First-principles data

formula; symmetry; functional; result
niobium ruthenium germanide Nb₅Ru₆Ge; Immm; DFT (r2SCAN); "absorption of a small sphere in water (400 to 700 nm) 7.2 μm²/μm³; absorption of a small sphere in water (700 to 1350 nm) 2.9 μm²/μm³"
NiTeO₄; P2/m; r²SCAN+U+rVV10; net moment 0.00 μB per atom
Nb₂BAs; P6₃/mmc; DFT (r2SCAN); "states at the Fermi level per eV per atom of its element (Nb 4d) 0.42; states at the Fermi level per eV per atom of its element (B 2p) 0.12; states at the Fermi level per eV per atom of its element (As 4s) 0.019; states at the Fermi level per eV per atom of its element (As 4p) 0.17"
Ir2AuB2; I4/mmm; DFT (r2SCAN); "colour CIELAB (L*) 83; colour CIELAB (a*) -2; colour CIELAB (b*) 2; colour CIELAB (C*) 3"
AuNb(PO4)2; C2/m; DFT (r2SCAN); "electrons per atom (filled shells, Au 5d) 9.5; band centre from the valence band top (filled shells, Au 5d) -0.86 eV; electrons per atom (filled shells, Nb 4d) 2.5; band centre from the valence band top (filled shells, Nb 4d) -6.20 eV; electrons per atom (filled shells, P 3p) 1.0; band centre from the valence band top (filled shells, P 3p) -6.69 eV"
intermetallic La₂In₃Bi₃; Pmmm; r²SCAN+rVV10; "mean Bader basin volume (La) 23.8 Å³; mean Bader basin volume (In) 27.7 Å³; mean Bader basin volume (Bi) 33.5 Å³"
intermetallic YCu₃Ga₂; Cmmm; DFT (r2SCAN); "nearest neighbours (Cu–Cu) 2.49 Å; nearest neighbours (Cu–Ga) 2.54 Å; nearest neighbours (Y–Cu) 2.95 Å"
calcium cerium thorium arsenide Ca₃CeTh₂As₆; C2/m; r²SCAN+rVV10; "energy above hull 1 meV/atom; cohesive energy 5.07 eV/atom; density 6.03 g/cm³; formation energy with spin-orbit coupling -1.571 eV/atom"
barium gadolinium gold selenide BaGdAuSe₃; Cmcm; r²SCAN+rVV10; "elastic constant (C44) 13.8 GPa; elastic constant (C55) 25.1 GPa; elastic constant (C66) 37.4 GPa"
rubidium potassium sodium oxide RbK₆NaO; P1; DFT (r2SCAN); "electrons per atom (filled shells, Rb 4p) 6.0; band centre from the Fermi level (filled shells, Rb 4p) -13.59 eV; electrons per atom (filled shells, K 3p) 5.9; band centre from the Fermi level (filled shells, K 3p) -15.84 eV; electrons per atom (filled shells, O 2p) 5.4; band centre from the Fermi level (filled shells, O 2p) -2.17 eV"
barium silver selenide Ba₂Ag₈Se₇; Pmn2₁; r²SCAN shifted to the HSE06 gap; "calculated onset above band gap 0.36 eV; onset of direct absorption at 10 per μm 2.07 eV; direct absorption at 589 nm 12 per μm; efficiency of an ideal solar cell 0.5 μm thick by direct absorption 21.7 %"
lithium chromium titanium oxide Li₂CrTiO₄; Pnma; r²SCAN+U; "other spins edge below the valence band top 1.57 eV; other spins edge above the conduction band bottom 0.55 eV"
intermetallic LaMgIr₂Ga₂; P-3m1; DFT (r2SCAN); energy of formation -0.72 eV per atom
SrNiSiN; P4/nmm; DFT (r2SCAN); "quadrupole coupling size (N) 0.307 MHz; highest NQR line (N) 0.230 MHz"
dysprosium tantalate (DyTaO₄); C2/c; r²SCAN shifted to the HSE06 gap; "refractive index at 589 nm (at 54° from a) 2.04; refractive index at 589 nm (along b) 2.04; refractive index at 589 nm (at 13° from c) 2.14"
cobalt tin selenide Co₂Sn₃Se₃; R-3; DFT (r2SCAN); "electron mass (in the ab plane) 1.4 m_e; electron mass (along c) 0.82 m_e"